| Compound | Case | Functional | Wiberg bond order from Sn to Cl | Lowest Wiberg bond order from Sn to hydroxide | Highest Wiberg bond order from Sn to hydroxide |
|---|---|---|---|---|---|
| [SnCl(OH)$_5$]²⁻ in aqueous solution | oct., spin mult. 1 | ωB97M-V/SMD//B3LYP-D4 with no outer waters | 0.48 | 0.51 | 0.52 |